HfCl4 adsorbed on Si(100)-(2×1), with one F on each dimer atom, coverage 0.85 per nm², reacted: split into HfFCl3 (with F from the surface, on F) and Cl (on Si), 1 Hf-Cl bond opened by r2SCAN+rVV10 (remark: not checked against measurements; other products may be lower) => reactive chemisorption energy, gas-phase reference (negative = exothermic) -0.85 eV
atomic O adsorbed on α-cristobalite SiO2(101) with 4.9 Si-H per nm², coverage 0.61 per nm², reacted: OH (with H from the surface, on Si) by ωB97M-V//r2SCAN+rVV10 (remark: not checked against measurements; other products may be lower) => reactive chemisorption energy, gas-phase reference (negative = exothermic) -6.40 eV